Compound, Symmetry, System, Method, Result
wurtzite InN, "P6₃mc, no. 186", "(0001) biaxial strain, ε = +1%", GFN1-xTB (tight binding), lowest optical-branch frequency at the BZ center (negative for an imaginary mode) 67.58 cm-1
ordered GaTe₀.₅Se₀.₂₅S₀.₂₅, "P3m1, no. 156", -, LDA, calculated band gap 0.21 eV